Calculations on Cu2ZnSi (R-3m) with r2SCAN yield a bandwidth of hyperbolic dispersion of 0.00 eV and an absorptive part ε_2 of the interband dielectric function averaged from 800 to 2500 nm of 57.